Computed values

Co$_5$Ni$_4$ in I4/mmm, No. 139, neutral Va$_{Co}$ (next to 6 Co and 6 Ni), in the cobalt-rich limit, using a cell of 27 atoms by DFT-PBEsol => E$_{form}$ 1.95 eV